LAK with a full core hole on r²SCAN geometries predicts that an O atom (neighbours Zn at 1.89 Å (which has 4 O), Zn at 1.95 Å (5 O), In at 2.02 Å (5 O); 3.09 Å from the defect) at an O vacancy (charge +2; the missing O was bonded to 1 In, 1 Ga and 2 Zn; nearest metals In at 2.4 Å, Zn at 2.4 Å, Ga at 2.6 Å, Zn at 3.0 Å and Zn at 3.2 Å) in amorphous InGaZnO<sub>4</sub> generated with a cooling rate of 270 K/ps (remark: such values missed their lab check; a learned potential made the glass) has an O K-edge absorption onset shift relative to the same atom without the defect of -0.42 eV and a centre-of-gravity shift of the O K-edge absorption spectrum with respect to the same atom in the defect-free cell of -0.17 eV.